{"compound": "PtPdS₄", "system": "nanosheet", "method": "GGA-PBEsol", "electron affinity [eV]": 5.1}